First-principles data

Ni3PtV2 (#123), on the lattice of V2FeNi3
functional: PBEsol
mean nearest-neighbour distance: 2.479 Å
mean bond length between the Pt site and its 12 nearest neighbours: 2.561 Å